Calculated properties

Within an optimally tuned hybrid (PBE-based), CuCd2GaTe4 (space group I-42m) is found to have a tuned fraction of short-range exact exchange of 32.1 % and a spatial spread of the Wannier orbital on which the hybrid functional is tuned of 3.44 Å². magnesium indium telluride (MgIn2Te4) (space group I-4) was studied in an optimally tuned hybrid (PBE-based), where its tuned fraction of short-range exact exchange equals 33.1 % and its spatial spread of the Wannier orbital on which the hybrid functional is tuned equals 3.15 Å².